First-principles data

- K2Be2AsSb [P-6m2]: PBEsol ρ 3.272 g/cm³, ⟨dNN⟩ 2.709 Å, lattice parameter along the a axis 4.045 Å, unit-cell edge length c 10.49 Å, mean K-site bond distance (CN = 12) 3.512 Å
- Ba2LaCu3O7 [Pmmm], at 5 GPa: r2SCAN longest center-to-vertex distance in the O coordination polyhedron 1.961 Å, relative volume change -3.624 %
- GeSi3O8 [C2], at 9 GPa: rigid-ion Morse (force field) cell volume per atom 11.2 Å^3/atom
- Ba2MgBr6 [P-3m1]: PBE lattice parameter along the a axis 5.497 Å, unit-cell edge length c 12.13 Å, ρ 4.074 g/cm³, ⟨dNN⟩ 3.036 Å
- SnGeSb4Te8 [Cm], -2.4% (001) biaxial strain: PBEsol elastic strain energy 10.61 meV/atom, avg. in-plane stress (+ = tension) -2.119 GPa
- InAl3NAs3 [Cm]: GFN1-xTB (tight binding) cell volume per atom 19.5 Å^3/atom
- ZnGeCSe [I2_12_12_1], at 10 GPa: PBE theoretical energy gap 0.00 eV
- Fe2Co2Ni [R3m]: MEAM (force field) second-order elastic constant C44 56.63 GPa
- LiAsF6 [R-3]: PBEsol E_f -2.33 eV per atom
- ScNb2VB4 [P1], P1 ordering, 50% unlike pairs: PBE N(E) within ~0.4 eV of EF 0.432 states/eV per atom, total energy with respect to the Amm2-ordered phase -18.26 meV/atom
- Co2Pt2SiGe [Pm]: PBE ρ 12.70 g/cm³, ⟨dNN⟩ 2.376 Å, lattice parameter along the a axis 5.473 Å, b lattice parameter 3.831 Å, unit-cell edge length c 7.594 Å, interaxial angle β in the conventional cell 90.76 degrees
- Au2AgBi [P-6m2]: PBEsol theoretical energy gap 0.00 eV
- NbOI2 [C2]: PBE+D3(BJ) cell volume per atom 26.7 Å^3/atom
- Zn5Se2Te3 [C2/m]: PET-OMAD-S (machine-learned potential) (remark: without LO-TO splitting) ω_max(Γ) 162 cm^-1
- Ni2AgSn [Fm-3m]: PET-OMat-S (machine-learned potential) E_f -0.05 eV per atom
- PbCuS2 [P4/mmm]: LDA N(E) within ~0.2 eV of EF 0.526 states/eV per atom, mean magnitude of the group velocity on the Fermi surface 5.364 10⁵ m/s
- In2PAs [F-43m]: PBEsol (remark: doubtful: the gap is so narrow that the bands may be crossed or inverted) theoretical minimum direct band gap 0.031 eV
- anatase HfO2, +1.2% shear deformation between [110] and [001]: TPSS theoretical energy gap 4.60 eV [measured: unstrained HfO2 (phase not stated): band gap 5.65 eV (300 K)]
- Ti4Ta3VC8 [C2/m], +1.2% axial strain in the [001] direction: PET-OMAD-S (machine-learned potential) cell volume per atom 10.2 Å^3/atom
- TiW [Cmmm]: r²SCAN+rVV10 N(EF) 1.380 states/eV per atom, mean magnitude of the group velocity on the Fermi surface 4.133 10⁵ m/s
- greenockite (CdS), -0.75% (0001) biaxial strain: PBE lowest zone-centre optic mode frequency (negative when imaginary) 42.56 cm^-1
- Re2HgGa [P4/mmm]: PET-OMat-S (machine-learned potential) lowest zone-centre optic mode frequency (negative when imaginary) 73.62 cm^-1
- ZrMoCS [P6_3mc], P3m1 ordering, 100% unlike pairs: PBE (remark: doubtful: it includes the strain energy of another functional's geometry) energy difference ΔE with respect to the P-6m2 arrangement having 100% dissimilar-atom pairs -6.639 meV/atom
- ScAlN2 [C2/m], +3% biaxial strain in (001), no Poisson relaxation: HSE06 theoretical minimum direct band gap 2.729 eV